Calculated properties

crystal	space group	system	method	remark	result
single vacancy at the (110) surface of face-centered cubic rhodium	-	in a larger cell of 160 sites, ideal cut	RPBE	not checked against measurements	formation energy E_f, bulk reference 0.48 eV
t-phase ZrO2 (space group P42/nmc) with 12.5 cation% Al and 6.25 cation% Mo	-	stress-free, one quasi-random Zr26Al4Mo2O64 cell	PBEsol	not checked against measurements; the tetragonal cell is distorted, and is tetragonal only on average	average high-frequency dielectric constant ε∞ 5.47
gaseous Zn(allyl)Me	-	name: (allyl)(methyl)zinc	binary-encounter-Bethe (BEB) theory on Hartree-Fock orbitals with an ωB97M-V threshold	not checked against measurements	⟨σ_ion v⟩ for Maxwellian electrons at kT_e = 2 eV 5.1e-16 m³/s; ⟨σ_ion v⟩ for Maxwellian electrons at kT_e = 3 eV 3.4e-15 m³/s; ⟨σ_ion v⟩ for Maxwellian electrons at kT_e = 5 eV 2e-14 m³/s; ⟨σ_ion v⟩ for Maxwellian electrons at kT_e = 10 eV 9.6e-14 m³/s
the reaction Ni(PF3)4* → Ni(PF3)3* + PF3* on Al/Ni-terminated NiAl(110)	-	-	RPBE//rev-vdW-DF2	the reactant is unbound in this method, so this means little	reaction barrier measured from the adsorbed reactant 1.47 eV
amorphous In-Ga-Zn oxide (In:Ga:Zn = 3:1:2)	-	Zn atom (bonded to 4 O; 3.00 Å from the defect) at an O vacancy holding one H (charge -1; as H on metal; the missing O was bonded to 2 In and 2 Zn; nearest metals In at 1.3 Å, In at 1.7 Å, In at 2.8 Å, Zn at 3.8 Å and Ga at 3.8 Å)	LAK on r²SCAN geometries	such values missed their lab check; a learned potential made the glass; metals trap two of the electrons, and in HSE06 such forms are almost never as stable as charge +1	C_Q (e²qQ/h) of ⁶⁷Zn -10.5 MHz
4-atom Sn nanocluster on Ru(0001) with O occupying 25% of the hcp hollows in a (2×2) superstructure	-	unreacted with the surface	PBEsol	the same calculation in r2SCAN+rVV10 missed its lab check	energy of the heaped or upright form less the flat-lying form 0.57 eV
bare Si(100) slab with p(2×2) dimer buckling	-	N atom (bonded to 2 C and Ta, and to Si of the surface; N-C 1.48 Å, N-Ta 2.47 Å, N-surface Si 1.89 Å) of intact adsorbed Ta(NMe2)5, coverage 0.85 per nm²	r²SCAN+rVV10	partly dissociated, with a bond stretched by over 18%; at best metastable, as a reacted form is lower	Δz above the uppermost heavy atom of the adsorbate-free surface 1.3 angstrom
Si dangling bond (backed by two Si and one O) with added O near the interface of HfO2 on Si(001)	-	0.5 Å into the Si from interface 1, the upper (001) face of Si against HfO2	r2SCAN	one site in one model; the site was built around H, so may be tight; a lower structure may be missing; the passivant also bonds to other atoms; not checked against measurements	energy released on binding a free O atom, with the defect in charge state -1 both before and after 7.07 eV; BE relative to gas-phase atomic O (EF − EV = 0 in Si, positive = favorable binding) 6.29 eV; O detachment energy to a free atom (electron chemical potential at Si midgap, positive if bound) 6.67 eV; binding energy relative to an isolated O atom with the Fermi level at the Si conduction band minimum (positive = bound) 7.04 eV
the aqueous conversion of [Ga(C4H3O6)(H2O)3] (octahedral, singlet, ligand bound by 1 alcohol O and 2 carboxyl O, protonated at alcohol O) to [Ga(C4H4O6)(OH)(H2O)2] (octahedral, singlet, ligand bound by 1 alcohol OH and 2 carboxyl O, protonated at alcohol O and coordinated alcohol O)	-	balanced by liquid water; ligand, in any protonation state: L-tartrate	LC-ωPBE-D3(BJ)/SMD//B3LYP-D4 with no outer waters	not checked against measurements	standard Gibbs energy change at 25 °C 7.5 kJ mol⁻¹
one Rh atom in Ir(111) (substitutional site, top surface layer)	-	-	rev-vdW-DF2	-	height of Rh relative to the top atomic plane of the clean surface 0.02 angstrom; distance of Rh from the ideal lattice position 0.02 angstrom; nearest Rh–Ir separation 2.70 angstrom; Bader net atomic charge Q(Rh) 0.06 e; maximum host-atom displacement 0.02 angstrom
interstitial S at the 52.2° Σ75 asymmetric GB in bcc Mo with (3 -4 0)/(2 -11 10) planes	-	site ranked 2 of 93 from the most stable by a learned potential, 0.67 solute atoms per nm²	r2SCAN	not checked against measurements	impurity segregation energy from the most stable site in the molybdenum bulk (negative if the impurity is bound) -3.02 eV
wolfram	Im-3m	P–vacancy complex	PBEsol on rescaled r²SCAN geometries	not checked against measurements	log₁₀(N_vac/N_host) for a trapped P fraction of 0.5 at T = 100 °C -109.1; log₁₀(N_vac/N_host) for a trapped P fraction of 0.5 at T = 400 °C -61.0; log₁₀(N_vac/N_host) for a trapped P fraction of 0.5 at T = 800 °C -38.6